First-principles data

Ti2ON (R-3m)
functional: GGA-PBE
bulk modulus: 233 GPa

HoFe₄Ge₂ (Pnnm)
functional: GGA-PBE
bulk modulus: 126 GPa

Pd₄BiSb₁₂ (P2₁)
functional: r²SCAN
bulk modulus: 46 GPa

NbPdP (Pnma)
functional: r²SCAN
bulk modulus: 194 GPa

TlMn₃AlO₈ (R3̄m)
functional: r2SCAN+rVV10
bulk modulus: 68 GPa

SrCu₂Sb₂ (P4/nmm)
functional: r2SCAN+rVV10
bulk modulus: 70 GPa

BiCuF₆ (R3̄)
functional: r²SCAN
bulk modulus: 18 GPa

PaPt₃ (P6₃/mmc)
functional: r²SCAN
bulk modulus: 219 GPa